DFT results

When a N_O center (site 1 of 4) in HfW₂RuO₈ (hafnium tungsten ruthenium oxide) (Cmm2) (site fraction 1/16) is calculated with AM05, the density of states N(E) averaged over approximately EF ± 0.4 eV is 0.304 states/eV per atom.

We ran SG4 on Sr3Hg2SnGe (C2/c) and found that its density of states N(E) averaged over approximately EF ± 0.4 eV is 0.590 states/eV per atom.

When Sb substituting for Sn in SrMg6Sn2 (P4/mmm) (1 in 8) is calculated with r2SCAN (remark: doubtful), the density of states N(E) averaged over approximately EF ± 0.4 eV is 0.337 states/eV per atom.

We ran LDA on Ca5Ge3H (Fmmm) and found that its density of states N(E) averaged over approximately EF ± 0.4 eV is 0.483 states/eV per atom.

We ran PBEsol on a Pd_Pt center in V-Pt compound V₇Pt (Im3̄m) (site fraction 1/4) and found that its density of states N(E) averaged over approximately EF ± 0.4 eV is 1.169 states/eV per atom.

We ran r2SCAN+SOC on a Cl_N center in V₃Ga₂N (vanadium gallium nitride) (P4₁32) (site fraction 1/4) and found that its density of states N(E) averaged over approximately EF ± 0.4 eV is 0.662 states/eV per atom.

We ran r2SCAN on a Ni_Pd center (next to 4 Mg and 8 Pd) in Mg-Co-Pd compound MgCoPd₆ (P4/mmm) (site fraction 1/24) and found that its density of states N(E) averaged over approximately EF ± 0.4 eV is 0.825 states/eV per atom, its spin polarization near the Fermi level is -32.28 %, its total spin magnetic moment of the cell is 14.57 Bohr magnetons and its highest spin magnetic moment among all atomic sites is 2.233 Bohr magnetons.

We ran PBEsol on Al₂In₂BN₂As₃ (Pm) and found that its density of states N(E) averaged over approximately EF ± 0.4 eV is 0.166 states/eV per atom and its alloy formation enthalpy from the R3m parent compounds In₄BN₂As₃ and Al₄BN₂As₃ is -1.286 meV atom⁻¹.